c-[C(C(CH2)(CH3))CHCHC(CH3)CHCH] adsorbed on Ru(10-11)
functional: rev-vdW-DF2
shortest bond from adsorbate C to surface Ru: 2.13 Å
longest C-C bond length within the adsorbate: 1.51 Å